Simulation summary

| formula | space group | method | remark | surface energy [J/m^2] |
|---|---|---|---|---|
| O3TiV(0001) surface | R3c, no. 161 | DFT (r2SCAN) | may be polar | 1.71 |